DFT results

Compound	Case	Method	Remark	Result
hydrogen-passivated (2×1) reconstruction of the germanium (001) surface, outside the reaction site	reaction PH2* + H* → PH* + H2(g) (elimination from an adsorbed fragment; the group's H leaves with the other site's H) at the two atoms of one dimer (Ge-PH2 and Ge-H), 2.56 nm² supercell	HSE06-D3(BJ)//r2SCAN+rVV10	not checked against measurements; the path's product lies well above the lowest	reverse barrier (from the adsorbed products) 0.06 eV
complex of Pt(CH₃)Cl(CO)₂ with Ga(CH₃)₂Cl formed when PtCl₂(CO)₂ and Ga(CH₃)₃ exchange ligands in the gas phase	singlet spin state	PW6B95-D3(BJ)//ωB97X-D3(BJ)	not checked against measurements	enthalpy at 298 K relative to the separated reactants -143.2 kJ/mol
bare Ta(110)	ordered monolayer of the carboxylic acid C5H10O2 (R-COOH → RCOO* + ½ H2, R = butyl), 5.21 molecules per nm², 2 per cell	BEEF-vdW on rev-vdW-DF2 geometries	this kind of calculation missed its lab check; such changes were mostly too negative; a carboxylate has bent over, and binds through its carbon too	change in work function on coating -1.20 eV
CH₃NCH₂(a) → CH₃NCH(a) + H(a) on the Si-terminated (110) face of Mo₅Si₃	-	rev-vdW-DF2	the barrier may be too low, as DFT didn't follow the whole path	C-H distance in the transition state (breaking bond) 1.90 Å; magnitude of the transition state's imaginary frequency (rigid slab) 220 cm-1; net Bader charge on the adsorbate in the transition state -1.11 e; zero-point correction to the forward barrier -0.18 eV
amorphous In-Ga oxide (In:Ga = 1:5)	Ga atom (bonded to 4 O; 3.63 Å from the defect) at interstitial H (charge -1; as a hydroxyl; nearest metals Ga at 2.2 Å, Ga at 2.3 Å, In at 2.7 Å, Ga at 3.3 Å and Ga at 3.6 Å)	LAK on r2SCAN geometries	such values missed their lab check; a learned potential made the glass; the structure isn't a minimum in HSE06; it may ionize in a larger cell; metals trap two of the electrons, and in HSE06 such forms are almost never as stable as charge +1	quadrupole coupling C_Q of ⁷¹Ga -15.7 MHz
HF₂⁻-mediated Ge–Si bond scission in the SiGe model cluster GeH₂F-SiH₃ in water	explicit solvation by 3 further H2O, 1 mol dm⁻³ etchant, direct mechanism involving no adduct, as an alternative to the lowest route found	ωB97M-V/C-PCM//B3LYP-D4	this method missed its lab check; ωB97M-V's barriers for Ge and SiGe are far above those from measured etch rates	Gibbs energy barrier at 25 °C (largest rise from the reactants or any minimum reached first) 153.3 kJ/mol
bare, siloxane-bridged (0001) surface of α-quartz SiO₂	reaction WF6 → WF5* + F* (dissociative adsorption), cell area 1.44 nm²	r2SCAN+rVV10	charges from the smooth valence density	total Bader charge of the atoms that came from the gas (at the transition state) -0.30 e
reaction HfCp2* + H* → Hf(Cp)* + CpH* on Si-terminated HfSi(210) (axes b < c < a)	-	RPBE//rev-vdW-DF2	the saddle is only one stage's, and another may be higher; a lower path, on which other bonds change too, may exist; DFT didn't follow the whole path	activation barrier from the separately adsorbed reactants 1.28 eV